Crystal  Symmetry  Method  Result
rhombohedral Mg<sub>2</sub>Al<sub>3</sub>VS<sub>8</sub>  R-3m  r2SCAN  B/G ratio 2.46; longitudinal sound velocity v<sub>L</sub> 7.00 km s⁻¹; transverse acoustic velocity 3.59 km s⁻¹; average elastic wave velocity v<sub>m</sub> 4.03 km s⁻¹; Debye temperature T<sub>D</sub> 449 K; minimum lattice thermal conductivity 1.1 W/m-K
orthorhombic GaOF  Fddd  r2SCAN  electron effective mass for density of states calculations 0.30 m0; effective density of states at the conduction band edge at 300 K 4.1e+18 cm⁻³; energy separation to the next conduction band 3.75 eV; hole effective mass 1.1 m0; hole density-of-states effective mass 1.4 m0; effective DOS N<sub>v</sub> (T = 300 K) 4.1e+19 cm⁻³